Simulation summary

RPBE//rev-vdW-DF2 gives N₂H₄(ads) on Mo(321) (remark: the same calculation in rev-vdW-DF2 missed its lab check) an Ead (negative = bound) of -1.14 eV and a formation energy relative to NH₃(g) and H₂(g) of 0.88 eV.
r2SCAN with HSE06 band edges gives interstitial manganese in tetragonal rutile tin dioxide (atoms exchanged with reservoirs of the pure elements) (remark: a lower state may be missing; an unsure finite-size correction; not checked against measurements) a formation energy ΔEf with the Fermi level at the center of the bandgap of -2.19 eV and a most stable charge state with the Fermi level at midgap of 3 e.